Simulation summary

r2SCAN gives FeMoTi in Imma a volume of 14.4 Å³/atom.
r2SCAN gives Mg$_{6}$SSe$_{2}$Te$_{3}$ in Pm (+2.4% biaxial strain parallel to (100)) a volume of 29.8 Å³/atom.
HSE06 predicts that KLu$_{2}$NbO$_{6}$ in C2/m has a formation energy of -3.10 eV/atom.
PBEsol predicts that SrCuBi in I41md (remark: without LO-TO splitting) has a highest zone-center phonon of 172 cm-1.
PBEsol predicts that Hf$_{2}$InW in P4/mmm has an elastic Debye temperature of 267.7 K.
PBEsol predicts that AsPPdRb$_{2}$ in P2$_{1}$/m (-2.4% biaxial strain parallel to (001)) has a volume of 28.3 Å³/atom.
GAM gives AgAuHfZr in P4mm a density of states within about 0.2 eV of the Fermi level of 0.561 states/eV per atom, a mean Fermi velocity of 4.441 10⁵ m/s, a Drude plasma energy (mean over directions) of 4.071 eV, a Drude plasma energy (in the basal plane) of 4.268 eV, a Drude plasma energy (along c) of 3.644 eV and a resistivity times mean free path, ρλ (mean over directions) of 14.59 10⁻¹⁶ Ω m².
HSE06 predicts that hafnium zirconate in Cmmm has a theoretical band gap of 5.28 eV.